formula & symmetry & method & shear modulus [GPa] & Young's modulus [GPa] \\
\hline
NaDyS2 & R-3m & r2SCAN+rVV10 & 36 & 88 \\
UNi2P2 & I4/mmm & DFT (r2SCAN) & 58 & 151 \\
CsTb7Ni4Cu12Si14Sb2 & P4/mmm & DFT (r2SCAN) & 57 & 141 \\
rhombohedral calcium platinum oxide Ca2Pt3O8 & R-3m, rhombohedral & DFT (r2SCAN) & 47 & 126 \\
NiAl6TiO12 & R3c & DFT (r2SCAN) & 138 & 348 \\
monoclinic yttrium vanadium oxide YV3O6 & C2/m, monoclinic & DFT (r2SCAN) & 77 & 197 \\
trigonal indium titanium vanadium nitride In2Ti4V2N5 & P-3m1, trigonal & DFT (r2SCAN) & 123 & 303 \\
BaSr4ZnBeTiN6 & P4/nmm & DFT (r2SCAN) & 32 & 84 \\
cubic calcium magnesium oxide Ca3MgO & Pm-3m, cubic & DFT (r2SCAN) & 26 & 66 \\
tetragonal GaCsPo2 & I4/mcm, tetragonal & DFT (r2SCAN) & 9 & 22 \\
tetragonal Ti2CO & P4/nmm, tetragonal & DFT (r2SCAN) & 135 & 339 \\
monoclinic bismuth aluminum tin oxide BiAlSn6O16 & Cm, monoclinic & DFT (r2SCAN) & 95 & 246 \\